Computed values

- Ta2NbIn2S6 in C2, neutral Ta-on-In antisite, 33-atom cell: HSE06 electronic DOS in a window of about ±0.4 eV centered on the Fermi energy 0.239 states/eV per atom
- neptunium trihydride (NpH3) in #164, Y atom occupying a Np lattice site (Y_Np), sublattice concentration 1/12: PBEsol electronic DOS in a window of about ±0.4 eV centered on the Fermi energy 1.013 states/eV per atom, spin polarisation in the vicinity of the Fermi level 9.08 %, total spin moment per cell 3.892 Bohr magnetons, maximum local spin moment 2.758 Bohr magnetons
- IrCuAl2 in Cmme, Cd substituting for Al (12-fold site), 1 in 24: LDA electronic DOS in a window of about ±0.4 eV centered on the Fermi energy 0.064 states/eV per atom
- 2H-tantalum diselenide, Sb atom occupying a Se lattice site (Sb_Se), x_Sb = 25%: HSE06+D3(BJ) electronic DOS in a window of about ±0.4 eV centered on the Fermi energy 0.449 states/eV per atom
- NbW3S5Te3 in #156, As atom occupying a S lattice site (As_S) (site 3 of 5), sublattice concentration 1/15: r2SCAN+D3(BJ)-ATM+SOC (remark: doubtful) electronic DOS in a window of about ±0.4 eV centered on the Fermi energy 0.382 states/eV per atom
- perovskite GdTiO3: r²SCAN electronic DOS in a window of about ±0.4 eV centered on the Fermi energy 0.388 states/eV per atom, maximum local spin moment 6.792 Bohr magnetons
- Yb3Pd4 in R-3: r²SCAN electronic DOS in a window of about ±0.4 eV centered on the Fermi energy 0.341 states/eV per atom
- Mg6Ir in #63, In atom occupying a Mg lattice site (In_Mg) (next to 1 Ir and 8 Mg), sublattice concentration 1/36: SG4 electronic DOS in a window of about ±0.4 eV centered on the Fermi energy 0.448 states/eV per atom
- SrPdGe3 in I4mm, neutral Xe interstitial, 25-atom cell: LDA electronic DOS in a window of about ±0.4 eV centered on the Fermi energy 0.318 states/eV per atom
- HfTi5C3 in #12, neutral missing Ti atom (V_Ti) (site 3 of 4), supercell of 36 atoms: r2SCAN+D3(BJ)-ATM electronic DOS in a window of about ±0.4 eV centered on the Fermi energy 0.643 states/eV per atom
- Y3Au7Ga4 in P-1, neutral Au vacancy (next to 6 Au, 2 Ga and 4 Y), 28-atom cell: r²SCAN (remark: doubtful: a label or description may not fit the structure that was computed) electronic DOS in a window of about ±0.4 eV centered on the Fermi energy 0.434 states/eV per atom
- Ti2Pd3In in #164, Zr atom occupying a Ti lattice site (Zr_Ti) (next to 3 In, 8 Pd and 3 Ti), sublattice concentration 1/12: r²SCAN electronic DOS in a window of about ±0.4 eV centered on the Fermi energy 0.835 states/eV per atom
- Rh2NiAl in #123, neutral N at an interstitial site (N_i), supercell of 32 atoms: r²SCAN electronic DOS in a window of about ±0.4 eV centered on the Fermi energy 0.833 states/eV per atom
- HfZrNb2Sn2 in #107: r²SCAN electronic DOS in a window of about ±0.4 eV centered on the Fermi energy 0.549 states/eV per atom
- CaMg14Zr in #187, neutral Zr antisite on the Mg site (Zr_Mg) (next to 10 Mg and 2 Zr), supercell of 32 atoms: rSCAN electronic DOS in a window of about ±0.4 eV centered on the Fermi energy 0.580 states/eV per atom
- BaIrRhB2 in #119, P atom occupying a B lattice site (P_B), sublattice concentration 1/10: r²SCAN electronic DOS in a window of about ±0.4 eV centered on the Fermi energy 0.277 states/eV per atom
- AgCu5Zn4 in #123, Au atom occupying an Ag lattice site (Au_Ag), sublattice concentration 1/4: BLYP (remark: doubtful) electronic DOS in a window of about ±0.4 eV centered on the Fermi energy 0.236 states/eV per atom
- Fe7Co2 in #164, Al atom occupying a Fe lattice site (Al_Fe) (next to 4 Co and 4 Fe), sublattice concentration 1/28: r²SCAN electronic DOS in a window of about ±0.4 eV centered on the Fermi energy 0.497 states/eV per atom, spin polarisation in the vicinity of the Fermi level -42.57 %, total spin moment per cell 85.43 Bohr magnetons, maximum local spin moment 2.902 Bohr magnetons
- Ba2Ir2BGe2 in C2/m, neutral B-on-Ir antisite, 28-atom cell: rev-vdW-DF2 electronic DOS in a window of about ±0.4 eV centered on the Fermi energy 0.339 states/eV per atom
- Co7Cu in #166, Fe atom occupying a Co lattice site (Fe_Co) (site 4 of 4), x_Fe = 14.3%: r2SCAN+rVV10 electronic DOS in a window of about ±0.4 eV centered on the Fermi energy 0.730 states/eV per atom, spin polarisation in the vicinity of the Fermi level -64.22 %, total spin moment per cell 13.66 Bohr magnetons, maximum local spin moment 2.841 Bohr magnetons
- Pd3NiSb8 in #148: r²SCAN electronic DOS in a window of about ±0.4 eV centered on the Fermi energy 0.351 states/eV per atom
- La2Pd3CuAl4 in #115: HISS electronic DOS in a window of about ±0.4 eV centered on the Fermi energy 0.568 states/eV per atom
- TaRu2RhAl2 in #99, neutral missing Rh atom (V_Rh) (site 2 of 2), supercell of 48 atoms: LDA electronic DOS in a window of about ±0.4 eV centered on the Fermi energy 0.626 states/eV per atom
- Co5Pt7 in #8, Ir atom occupying a Co lattice site (Ir_Co) (site 4 of 5), sublattice concentration 1/15: PBEsol electronic DOS in a window of about ±0.4 eV centered on the Fermi energy 1.143 states/eV per atom, spin polarisation in the vicinity of the Fermi level -34.19 %, total spin moment per cell 31.39 Bohr magnetons, maximum local spin moment 1.918 Bohr magnetons
- MgRu2Ge2 in P4/mbm, neutral Ru-on-Mg antisite, 30-atom cell: PBEsol electronic DOS in a window of about ±0.4 eV centered on the Fermi energy 0.459 states/eV per atom
- tungsten digermanide (WGe2) in #139, Ti atom occupying a W lattice site (Ti_W), sublattice concentration 1/9: HSE06 electronic DOS in a window of about ±0.4 eV centered on the Fermi energy 0.217 states/eV per atom
- copper germanium sulfide (Cu2GeS3) in #44, Br atom occupying a S lattice site (Br_S) (next to 2 Cu and 2 Ge), sublattice concentration 1/15: HISS electronic DOS in a window of about ±0.4 eV centered on the Fermi energy 0.093 states/eV per atom
- Sc4FeTe in #15: LDA electronic DOS in a window of about ±0.4 eV centered on the Fermi energy 0.944 states/eV per atom
- La2Pt3NiIn2 in P3m1, neutral Ni-on-Pt antisite (next to 3 In, 4 La, 1 Ni and 3 Pt), 32-atom cell: optB88-vdW electronic DOS in a window of about ±0.4 eV centered on the Fermi energy 0.543 states/eV per atom
- BaY3Ru in #194: r2SCAN+D3(BJ) electronic DOS in a window of about ±0.4 eV centered on the Fermi energy 0.946 states/eV per atom
- Au14ZnIn in #123, neutral native In interstitial (In_i), supercell of 32 atoms: PBEsol electronic DOS in a window of about ±0.4 eV centered on the Fermi energy 0.292 states/eV per atom
- Hf3TaNi2 in #42, neutral Hf antisite on the Ni site (Hf_Ni), supercell of 36 atoms: r²SCAN electronic DOS in a window of about ±0.4 eV centered on the Fermi energy 0.949 states/eV per atom